| crystal | symmetry | case | functional | remark | result |
|---|---|---|---|---|---|
| Hf2CrB6 | P6/mmm, no. 191 | - | SevenNet-0 (machine-learned potential) | without LO-TO splitting | highest phonon wavenumber at q = 0 (without LO–TO splitting) 983 cm-1 |
| (110)-oriented MnAu2Zn surface | Fm-3m, no. 225 | slab thickness = 8.9 Å | r2SCAN | - | net magnetic moment μ 1.14 Bohr magnetons per atom |
| (10-10)-oriented VGaO3 surface | P63/mmc, no. 194 | slab thickness = 8.2 Å | HSE06 | - | maximum local spin moment 1.703 μ_B |
| K2MgH3F | Immm, no. 71 | - | HISS | - | theoretical minimum vertical band gap 5.535 eV; reciprocal of the direction-averaged inverse hole effective mass 1.613 m₀ |